compound, space group, system, theory, result
cubic Nb6Mo2C7, No. 212, -, r²SCAN, ΔHf -0.5 eV per atom
rhombohedral KBa3F6, No. 166, -, "r2SCAN, for the best-conducting or the mean polarisation", ħω at interband Im ε = 1 (best-conducting or mean polarization) 9.25 eV; energy ħω_pl of the lowest plasma resonance (highest-conductivity or mean polarisation) 1.47 eV
tetragonal KIBr2, No. 123, -, r2SCAN+rVV10, total magnetic moment per atom 0.0 Bohr magnetons per atom
monoclinic PbYBiSe4, No. 10, -, r²SCAN, electronic contribution to the dielectric constant 13.56; frequency of the softest optical mode at the Brillouin-zone center -37 cm⁻¹; highest zone-centre vibrational frequency including the LO shift 202 cm⁻¹; average transverse effective charge of lead 5.59 e; largest principal refractive index 3.73
BaRuBH, P4/nmm, compare: mixture, BEEF-vdW against the same mixture, BEEF-vdW decomposition energy ΔEd (compound minus competing-phase mixture) 31 meV/atom
PbBi2O4, Cmc21, -, HSE, calculated direct band gap 2.68 eV
rhombohedral Mo6Mn, No. 148, -, r²SCAN, ΔHf 0.1 eV per atom
RbBiO2, C2/c, -, "HSE06, of the electrons alone, at long wavelengths", birefringence δ 0.291; refractive index 1.850